Q: What does CCSD(T)//ωB97X-D3(BJ) give for the gas-phase DEA pathway of SiH3(NSi2H6) with SiH3⁻ as the ionic fragment and NSi2H6 as the neutral fragment (remark: not checked against measurements)?
A: The thermodynamic threshold (T = 0 K) is 3.32 eV.

Q: What does HSE06 on r2SCAN geometries give for potassium interstitial in amorphous ZrO2 (+1 charge state, Fermi level at the middle of the gap, averaged over supercells using the most stable site in each) (remark: not checked against measurements; a learned potential made the glass)?
A: The solution energy referenced to the isolated K atom is -2.20 eV.

Task: estimate the PBEsol ΔSCF on r2SCAN+rVV10 geometries result for a C atom (in C6H18HfN3; bonded to 3 H and N; one of 6 alike) of the adsorbed product of the step Hf(NMe2)4 → Hf(NMe2)3* + NMe2* on bare wurtzite ZnO(10-10) (coverage 0.75 per nm²) (remark: its lab check passed, but had no case like this; the product may have lower forms).
Answer: C 1s binding energy (referenced to the vacuum level of the adsorbate-free surface, calibrated to one measured line) 290.79 eV

Task: estimate the RPBE result for Sn substituting for Al at the (101)[010] symmetric tilt grain boundary in θ-CuAl2 (one solute atom per 0.92 nm²) (remark: not checked against measurements; a lower structure of the clean boundary exists).
Answer: change in ideal work of separation per segregant atom, Rice-Wang thermodynamic model, segregant remaining at its as-fractured site (negative if embrittling) -0.41 eV

Task: estimate the PBEsol ΔSCF on r2SCAN+rVV10 geometries result for a C atom (in C7H12HfNO2; bonded to H, 2 C and Hf; one of 5 alike) of the adsorbed product of the step O-Hf(C5H5)(NMe2)2* + H2O2 → O-Hf(C5H5)(NMe2)(OOH)* + HNMe2 (earlier: HfCp(NMe2)3 binds at O-H and loses NMe2 as HNMe2) on α-cristobalite SiO2(101) with 4.9 single silanols per nm² (coverage 0.61 per nm²) (remark: its lab check passed, but had no case like this; the product may have lower forms).
Answer: C 1s binding energy (referenced to the vacuum level of the adsorbate-free surface, calibrated to one measured line) 290.01 eV

Q: What does r2SCAN on rescaled PBEsol geometries give for an isolated 1 nm thick (111) slab of Co (Fm-3m) (5 monolayers) (remark: a lower magnetic state may have been missed)?
A: The highest atom-resolved magnetic moment is 1.91 μB, the minimum local magnetic moment (negative if antiparallel to the largest) is 1.86 μB and the sum of local magnetic moments per 5-atom cell is 9.44 μB.

Q: What does ωB97M-V//ωB97X-D3(BJ) give for gaseous YCl2 (name: yttrium dichloride)?
A: The Y 5s character of the excess-electron orbital in the relaxed anion is 70 %, the Y 4d character of the excess-electron orbital in the relaxed anion is 23 %, the proportion of the added electron's orbital lying outside the occupied shells of the free atoms at the optimized anion geometry is 7 % and the excess-electron orbital RMS radius (optimised anion) is 2.4 Å.

Q: What does ωB97M(2)//PBE0-D3(BJ) give for the gas-phase reaction WF6 + H2 → WHF5 + HF (remark: not checked against measurements)?
A: The reaction enthalpy at 298 K is 157.8 kJ mol⁻¹.

Task: estimate the r2SCAN on r2SCAN+rVV10 geometries result for an N atom (in C6H18HfN3; bonded to 2 C and Hf, and to Hf of the surface; one of 2 alike) of the adsorbed product of the step O-H* + HfCp(NMe2)3 → O-Hf(NMe2)3* + CpH on monoclinic HfO2(-111) hydroxylated to 2.3 bridged and 2.3 terminal OH groups/nm² (surface concentration Γ = 0.76 nm⁻²) (remark: the product may have lower forms).
Answer: ground-state QTAIM charge of N -1.32 e, Bader charge on core-ionised N, counting the hole's positive charge -1.21 e, Bader electrons gained by the adsorbate upon core-hole creation (overestimates the charge transfer) 0.22 and CLS_max − CLS_min for N 1s over like atoms (initial state) 0.17 eV

Q: What does DD-PBE0 on HSE06 geometries give for Ti_Si–Va_N in β-N4Si3 (P6_3/m) (charge 0, spin 1/2, on the N site with 3 Si at a mean 1.73 Å, about Cs symmetry, nucleus: Si with 3 N at 1.75 Å, 2.77 Å from the atom with the most spin) (remark: the isotropic part lacks core polarization)?
A: The Fermi-contact hyperfine coupling a for silicon-29 is -130 MHz and the b(²⁹Si) (A∥ = a + 2b) is -10.5 MHz.

Task: estimate the r2SCAN-D4/SMD//B3LYP-D4 result for the aqueous cleavage of the Si-O bond of Si(OSiH3)2F-OSiH3 (a cluster model of SiO2) by water (3 further explicit waters, in pure water, associative path) (remark: this method missed its lab check).
Answer: Gibbs free energy of the reactant complex relative to the separated reactants at 25 °C 19.5 kJ mol⁻¹, first transition-state free energy referenced to the reactants at infinite separation (silicon–oxygen bond formation, 25 °C) 45.9 kJ mol⁻¹, free energy of intermediate 1 (adduct) at 25 °C with respect to the separated reactants 34.5 kJ mol⁻¹, Gibbs free energy change from the isolated reactants to the second transition state (involving 2 H transfers) at 25 °C 49.1 kJ mol⁻¹, Gibbs energy ΔG of the 2nd intermediate (addition complex) relative to the infinitely separated reactants at 25 °C 50.0 kJ mol⁻¹ and relative free energy ΔG of the adduct INT3 at 25 °C with the separated reactants as reference 48.1 kJ mol⁻¹

Task: estimate the PBEsol on rescaled r2SCAN geometries result for a P_i center in W (Im-3m) (lowest-energy site, P coordinated by 6 W, P from PH3 with H2 released) (remark: not checked against measurements).
Answer: E_sol (no ZPE) 5.50 eV and solution energy including r2SCAN zero-point energy 5.36 eV

Q: What does rev-vdW-DF2//r2SCAN+rVV10 give for GaMe3 adsorbed on diamond(100)-(2×1), with one H on each dimer atom (coverage 0.99 per nm², intact) (remark: not checked against measurements)?
A: The adsorption energy E_ads (negative = exothermic) is -0.37 eV.

Task: estimate the HSE06 on r2SCAN geometries result for a Ga atom (neighbours O at 1.79, 1.86, 1.93 and 1.96 Å; nearest metal Ga at 3.11 Å; 3.97 Å from the defect) at an O vacancy holding one H (charge 0; as H on metal; the missing O was bonded to 2 Ga and 2 Zn; nearest metals Zn at 1.7 Å, Ga at 2.1 Å, Zn at 2.4 Å, Ga at 2.5 Å and Ga at 3.5 Å) in amorphous Ga-Zn oxide (Ga:Zn = 2:1) (remark: a learned potential made the glass; this form is never the stable one in HSE06).
Answer: s-like net spin within the atom's PAW radius 0.005 electrons, p-orbital spin population in the atom's PAW sphere 0.004 electrons and d component of the site-projected spin magnetisation (PAW sphere) 0.001 electrons

Task: estimate the RPBE ΔSCF on r2SCAN+rVV10 geometries result for a surface Co atom (bonded to 7 Si, and to Cl and Ti of the adsorbate; 0.4 Å below the adsorbate-free surface's top heavy atom) beside reacted TiCl4 (split into Cl3Ti (on Co and Si) and Cl (on Co and Si)) on clean Si-Co-Si trilayer-terminated CoSi2(111) (surface concentration Γ = 0.91 nm⁻²) (remark: its lab check passed, but had no case like this; other products may be lower).
Answer: Co 2p3/2 binding energy shift relative to the substrate peak -0.12 eV

Task: estimate the rev-vdW-DF2//r2SCAN+rVV10 result for atomic H on the Cl-terminated Ge(111) surface, with every outermost Ge atom capped by one Cl (at an adsorbate coverage of 0.80 per square nanometre) (remark: not checked against measurements; distant slab atoms move, so it may depend on the cell's size; at best metastable, as a reacted form is lower in r2SCAN+rVV10).
Answer: adsorption energy E_ads (negative = exothermic) -0.75 eV and adsorption energy relative to ½ H2 1.68 eV

Task: estimate the RPBE//r2SCAN+rVV10 result for the reaction Zr(CO)* + CO(g) → Zr(CO)2* at a top Zr atom (originally bonded to 6 F) on β-ZrF4(-111) (1.80 nm² cell) (remark: not checked against measurements; a state may be metastable).
Answer: ΔE of ligand uptake 0.34 eV

Task: estimate the DD-RSH-CAM result for a Mo_Ti center in cubic O3SrTi (Pm-3m).
Answer: shortest Mo–O bond length, q = -1 2.04 Å and Mo dopant offset from the lattice site at q = -1 0.00 Å

Q: What does PBE0-D3(BJ) on r2SCAN+rVV10 geometries give for the reaction La-O + HF → La-F + H-O of one molecule with one La-O bond in non-crystalline LaAlO3 (one bond selected for low product energy, r = 2.22 Å, CN(attacked La) = 6 O, CN(leaving O) = 3 La, angles to the bond at the leaving atom 118° and 127°) (remark: a learned potential made the glass; the molecule falls apart with no barrier; the attacked bond doesn't fully break)?
A: The calculated cell bandgap at the Γ point after the reaction is 6.15 eV.

Task: estimate the RPBE + dilute-defect thermodynamics result for CaSi2 (R-3m) (0.2 at.% excess Ca) (remark: the same calculation in r2SCAN missed its lab check on diffusion in compounds; a lower path may exist).
Answer: Arrhenius activation energy of D⊥c for the Ca antisite-vacancy pair at 300 °C, including defect formation and migration 1.73 eV and Arrhenius activation energy of D⊥c for the Si antisite-vacancy pair at 300 °C, including defect formation and migration 6.93 eV

Q: What does scalar-relativistic Hartree-Fock give for the isolated neutral Re–Pb diatomic system (spin treatment: unrestricted, state: lowest found) (remark: unlike r2SCAN's)?
A: The Nα − Nβ at R = 1.6 Å is 5.

Q: What does LC-ωPBE give for a Si dangling bond (backed by three O) near the interface of SiO2 on Si(001) (model 4) (3.3 Å into the amorphous SiO2 from interface 1, total charge 0, reaction: Si• + H2 → Si-H + H) (remark: one path at one site in one model; the products have a lower arrangement; the same calculation in HSE06 missed its lab check)?
A: The barrier height for the reverse reaction is 0.35 eV and the energy of the final state relative to the initial state is 0.21 eV.

Task: estimate the r2SCAN result for an O atom (bonded to 1 Ga and 3 Zn; 2.95 Å from the defect) at interstitial H (charge -1; as H on metal; nearest metals Zn at 1.6 Å, Zn at 1.7 Å, Zn at 2.9 Å, Ga at 3.0 Å and Zn at 3.2 Å) in amorphous gallium-zinc oxide (1:2 Ga:Zn) (remark: not checked against measurements; a learned potential made the glass; usually not the lowest form at this charge; without the cell's charged background, about 0.2 eV higher per unit of positive charge; with the core hole its sign may differ).
Answer: initial-state O 1s core-level binding energy shift relative to the O average in the defect-free film 0.22 eV and O 1s binding energy shift without final-state effects, relative to the same atom in the absence of the defect -0.19 eV

Q: What does HSE06 on r2SCAN geometries give for SiGe (F-43m) with 6.25% of the Ge atoms replaced by N (1.5×10²¹ cm⁻³) (non-SOC calculation, atomically ordered alloy, regular array of charge-neutral dopants, local symmetry 3m, undoped lattice constants from r2SCAN) (remark: not checked against measurements; another form is close in energy, and other methods may prefer it; one dopant per cell can't show mixed charge states)?
A: The free carriers per dopant in the host bands is 0.00.